DFT results

HgHfCl6 (R-3), +4.5% uniaxial strain along [0001] by r2SCAN+D3(BJ)-ATM → energy relative to the unstrained cell 6.204 meV/atom, uniaxial stress, positive in tension 1.764 GPa